Calculated properties

formula; space group; method; result
PdPtAgIn; F-43m; r²SCAN; "electrons per atom (filled shells, Pd 4d) 9.4; band centre from the Fermi level (filled shells, Pd 4d) -2.77 eV; electrons per atom (filled shells, Pt 5d) 9.2; band centre from the Fermi level (filled shells, Pt 5d) -2.98 eV; electrons per atom (filled shells, Ag 4d) 9.8; band centre from the Fermi level (filled shells, Ag 4d) -4.71 eV"
Ba2Y2CuPtO8; Pnma; r2SCAN+U; "electrons per atom (filled shells, Pt 5d) 7.7; band centre from the valence band top (filled shells, Pt 5d) -3.68 eV; electrons per atom (filled shells, O 2p) 5.1; band centre from the valence band top (filled shells, O 2p) -2.72 eV"
SrZn2GeSi; I4mm; r²SCAN; "electrons per atom (filled shells, Zn 3d) 10; band centre from the Fermi level (filled shells, Zn 3d) -8.01 eV; electrons per atom (filled shells, Ge 4s) 1.6; band centre from the Fermi level (filled shells, Ge 4s) -9.22 eV; electrons per atom (filled shells, Ge 4p) 3.9; band centre from the Fermi level (filled shells, Ge 4p) -3.30 eV"
Pd5Zn3; Pbam; r²SCAN; "electrons per atom (filled shells, Pd 4d) 9.5; band centre from the Fermi level (filled shells, Pd 4d) -2.72 eV; electrons per atom (filled shells, Zn 3d) 10; band centre from the Fermi level (filled shells, Zn 3d) -7.08 eV"
Zr4Nb2C3P3; C2/c; r²SCAN; "electrons per atom (filled shells, Zr 4d) 2.9; electrons per atom (filled shells, Nb 4d) 4.0; electrons per atom (filled shells, C 2p) 3.3; band centre from the Fermi level (filled shells, C 2p) -3.38 eV; electrons per atom (filled shells, P 3p) 3.7; band centre from the Fermi level (filled shells, P 3p) -3.21 eV"
Bi2SbS4I; C2/m; r2SCAN+rVV10; "electrons per atom (filled shells, Bi 6s) 2.0; band centre from the valence band top (filled shells, Bi 6s) -10.66 eV; electrons per atom (filled shells, Bi 6p) 2.2; electrons per atom (filled shells, Sb 5s) 1.9; band centre from the valence band top (filled shells, Sb 5s) -8.19 eV; electrons per atom (filled shells, Sb 5p) 2.3"
Ti2Co3Pt3; Pmmm; r²SCAN; "electrons per atom (filled shells, Ti 3d) 2.9; band centre from the Fermi level (filled shells, Ti 3d) -2.82 eV; electrons per atom (filled shells, Co 3d) 7.8; band centre from the Fermi level (filled shells, Co 3d) -2.16 eV; electrons per atom (filled shells, Pt 5d) 8.9; band centre from the Fermi level (filled shells, Pt 5d) -4.23 eV"
ordered Ag2Te0.5Se0.5; C2/c; r²SCAN; "electrons per atom (filled shells, Se 4p) 4.9; band centre from the Fermi level (filled shells, Se 4p) -3.39 eV"
Ti2Zn3; I4/mmm; r²SCAN; "electrons per atom (filled shells, Ti 3d) 3.2; band centre from the Fermi level (filled shells, Ti 3d) -1.54 eV; electrons per atom (filled shells, Zn 3d) 9.9; band centre from the Fermi level (filled shells, Zn 3d) -7.44 eV"
Rh3Au2In8; Cmmm; r²SCAN; "electrons per atom (filled shells, Rh 4d) 8.5; band centre from the Fermi level (filled shells, Rh 4d) -2.33 eV; electrons per atom (filled shells, Au 5d) 9.5; band centre from the Fermi level (filled shells, Au 5d) -5.43 eV; electrons per atom (filled shells, In 5s) 1.1; band centre from the Fermi level (filled shells, In 5s) -6.12 eV"
PdB2S4O16; P-1; r2SCAN+rVV10; "electrons per atom (filled shells, Pd 4d) 8.5; band centre from the valence band top (filled shells, Pd 4d) -1.38 eV; electrons per atom (filled shells, B 2p) 1.0; band centre from the valence band top (filled shells, B 2p) -8.78 eV; electrons per atom (filled shells, S 3p) 1.2; band centre from the valence band top (filled shells, S 3p) -7.79 eV"
InSnCl3; R3c; r2SCAN+rVV10; "electrons per atom (filled shells, Cl 3p) 5.4; band centre from the valence band top (filled shells, Cl 3p) -2.57 eV"